First-principles data

| crystal | space group | theory | result |
|---|---|---|---|
| MgRuSbO$_{6}$ | P4$_{2}$nm, tetragonal | r²SCAN | average frequency weighted by the Mg partial VDOS 333 1/cm; average frequency weighted by the Ru partial VDOS 270 1/cm; average frequency weighted by the Sb partial VDOS 227 1/cm; average frequency weighted by the O partial VDOS 468 1/cm |
| Gd$_{2}$SnI$_{2}$ | P$\bar{3}$m1, trigonal | r2SCAN+rVV10 | average phonon wavenumber 93 1/cm; Θ$_{D}$ from the first moment of the phonon DOS 178 K; widest gap in the phonon density of states 0 1/cm; phonon zero-point energy E$_{ZP}$ 17.3 meV atom⁻¹; constant-volume specific heat (Cv, 298 K) 0.178 J/g·K |
| CsSb$_{2}$S$_{4}$ | P$\bar{1}$, triclinic | r2SCAN+rVV10 | average frequency weighted by the Cs partial VDOS 61 1/cm; average frequency weighted by the Sb partial VDOS 111 1/cm; average frequency weighted by the S partial VDOS 214 1/cm |
| BaCu$_{2}$O$_{2}$ | I4$_{1}$/amd, tetragonal | r²SCAN | average frequency weighted by the Ba partial VDOS 92 1/cm; average frequency weighted by the Cu partial VDOS 160 1/cm; average frequency weighted by the O partial VDOS 397 1/cm |